| compound | symmetry | case | functional | remark | result |
|---|---|---|---|---|---|
| Mg2GaSi | Amm2 | -2.25% uniaxial strain along [100] | r2SCAN | - | density of states N(E) averaged over approximately E<sub>F</sub> ± 0.2 eV 0.166 states/eV per atom; mean Fermi speed 9.940 10⁵ m/s; elastic strain energy 3.984 meV/atom; axial stress under uniaxial loading (tensile positive) -3.057 GPa |
| SnTaHfSe<sub>6</sub> | P3m1 | - | r2SCAN+D3(BJ) | - | density of states N(E) averaged over approximately E<sub>F</sub> ± 0.2 eV 0.276 states/eV per atom |
| AlLu<sub>2</sub>CaO | P4/mmm | in the CaY<sub>2</sub>AlO lattice | HSE12s | - | density of states N(E) averaged over approximately E<sub>F</sub> ± 0.2 eV 0.461 states/eV per atom |
| AgLaMgNa | F-43m | in the CaMgLaAg lattice | r2SCAN+rVV10 | - | density of states N(E) averaged over approximately E<sub>F</sub> ± 0.2 eV 0.942 states/eV per atom; mean Fermi speed 3.467 10⁵ m/s |
| MgZrCuAg | F-43m | on the lattice of MgZrAuAg | r2SCAN | - | density of states N(E) averaged over approximately E<sub>F</sub> ± 0.2 eV 0.493 states/eV per atom; mean Fermi speed 4.816 10⁵ m/s |
| InSc<sub>2</sub>N | P6<sub>3</sub>/mmc | - | r2SCAN | - | density of states N(E) averaged over approximately E<sub>F</sub> ± 0.2 eV 0.512 states/eV per atom |
| Pt2Mo-type VNi2 | Immm | +0.8% biaxial strain in the (010) plane | PBEsol | - | density of states N(E) averaged over approximately E<sub>F</sub> ± 0.2 eV 0.863 states/eV per atom; mean Fermi speed 3.407 10⁵ m/s; elastic strain energy 0.941 meV/atom; mean in-plane stress σ<sub>∥</sub> (positive = tensile) 1.660 GPa |
| Al<sub>2</sub>AgO<sub>3</sub>I | Cm | - | LDA | - | density of states N(E) averaged over approximately E<sub>F</sub> ± 0.2 eV 0.080 states/eV per atom |
| Pb<sub>2</sub>Si<sub>3</sub>C<sub>4</sub>Ge | I-4m2 | in the Sn<sub>2</sub>Si<sub>3</sub>C<sub>4</sub>Ge lattice | PBEsol | - | density of states N(E) averaged over approximately E<sub>F</sub> ± 0.2 eV 0.152 states/eV per atom |
| ZnMoSc<sub>2</sub> | P4/mmm | - | r2SCAN+rVV10 | - | density of states N(E) averaged over approximately E<sub>F</sub> ± 0.2 eV 1.172 states/eV per atom; mean Fermi speed 3.570 10⁵ m/s |
| Sn6GeSi3 | R3m | - | OFR2 | doubtful: the k-mesh, or the interpolation on it, may be too coarse | density of states N(E) averaged over approximately E<sub>F</sub> ± 0.2 eV 0.122 states/eV per atom |
| Rh<sub>3</sub>Sb | P6<sub>3</sub>/mmc | - | MS-B86bl | - | density of states N(E) averaged over approximately E<sub>F</sub> ± 0.2 eV 0.701 states/eV per atom |
| Heusler AlCu<sub>2</sub>Ti | - | +1.6% (001) biaxial strain, out-of-plane dimension fixed | MS0 | - | density of states N(E) averaged over approximately E<sub>F</sub> ± 0.2 eV 0.407 states/eV per atom; mean Fermi speed 5.247 10⁵ m/s; elastic strain energy 4.398 meV/atom; mean in-plane stress σ<sub>∥</sub> (positive = tensile) 3.713 GPa |
| Ta<sub>2</sub>P<sub>3</sub> | P-6m2 | - | LAK | - | density of states N(E) averaged over approximately E<sub>F</sub> ± 0.2 eV 0.617 states/eV per atom |
| AlAu<sub>6</sub>Ta | P4/mmm | in the TaPt<sub>6</sub>Al lattice | r2SCAN | - | density of states N(E) averaged over approximately E<sub>F</sub> ± 0.2 eV 0.481 states/eV per atom |
| AgTi<sub>6</sub>Ge | P-6m2 | in the Ti<sub>6</sub>AgSn lattice | LDA | doubtful: the average over energy may be far from the value at the Fermi level itself, and can even change the other way | density of states N(E) averaged over approximately E<sub>F</sub> ± 0.2 eV 1.260 states/eV per atom |
| Ti2Pd2NiCuZn2 | P-4m2 | - | HSE06 | - | density of states N(E) averaged over approximately E<sub>F</sub> ± 0.2 eV 0.582 states/eV per atom |
| Pd<sub>3</sub>Rh<sub>2</sub> | I4/mmm | in the Rh<sub>2</sub>Ni<sub>3</sub> lattice | WC | - | density of states N(E) averaged over approximately E<sub>F</sub> ± 0.2 eV 1.393 states/eV per atom |
| CuCo<sub>2</sub>Hf | P4/mmm | in the HfRh<sub>2</sub>Cu lattice | r2SCAN | - | density of states N(E) averaged over approximately E<sub>F</sub> ± 0.2 eV 0.509 states/eV per atom; mean Fermi speed 2.816 10⁵ m/s; largest on-site spin moment 0.895 Bohr magnetons |
| L21 SnRu<sub>2</sub>Ti | - | - | optPBE-vdW | - | density of states N(E) averaged over approximately E<sub>F</sub> ± 0.2 eV 0.182 states/eV per atom; mean Fermi speed 1.841 10⁵ m/s |
| Nb<sub>2</sub>V | I4/mmm | in the VW<sub>2</sub> lattice | r2SCAN+SOC | - | density of states N(E) averaged over approximately E<sub>F</sub> ± 0.2 eV 1.357 states/eV per atom; mean Fermi speed 4.496 10⁵ m/s |
| CuGaW2O6 | R3 | -0.8% biaxial strain in the (0001) plane | r2SCAN+SOC | - | density of states N(E) averaged over approximately E<sub>F</sub> ± 0.2 eV 0.499 states/eV per atom; elastic strain energy 1.268 meV/atom; mean in-plane stress σ<sub>∥</sub> (positive = tensile) -2.583 GPa |
| Ti<sub>2</sub>Ta<sub>2</sub>GeSi | P4mm | - | PBEsol | - | density of states N(E) averaged over approximately E<sub>F</sub> ± 0.2 eV 0.562 states/eV per atom; shear modulus (VRH average) 80.92 GPa; VRH Young's modulus 211.7 GPa; elastic stiffness constant C<sub>11</sub> 244.8 GPa; elastic stiffness constant C<sub>12</sub> 185.4 GPa; elastic stiffness constant C<sub>13</sub> 108.2 GPa |
| Ru<sub>3</sub>TiC | Pm-3m | in the ZrRu<sub>3</sub>C lattice | r2SCAN | - | density of states N(E) averaged over approximately E<sub>F</sub> ± 0.2 eV 0.284 states/eV per atom; direction-averaged Drude plasma frequency 3.781 eV; ρ<sub>0λ</sub> averaged over transport directions 17.93 10⁻¹⁶ Ω m² |